the reaction Ru(tmm)(CO)3(g) + CH3OH(g) → Ru(s) + CH3C(CH2)CH3(g) + HCHO(g) + 3 CO(g) (tmm: trimethylenemethane) was studied in ωB97M-V with measured sublimation enthalpies (remark: this method missed its lab check), where its enthalpy of reaction at 298 K equals 0.85 eV.